First-principles data

According to DFT (r2SCAN), monoclinic K3Mg2NpS6 in C2/m, no. 12 has an electron effective mass of 7.30 m_e.
According to r²SCAN+rVV10, rhombohedral SmBr2F in R3m, no. 160 has an electron effective mass of 0.91 m_e.
At the r²SCAN+U level, Na3Cd2UO6 in C2/m shows an electron effective mass of 0.63 m_e.
At the r²SCAN+rVV10 level, trigonal Mg2PbBi2 in P-3m1, no. 164 shows an electron effective mass of 0.10 m_e.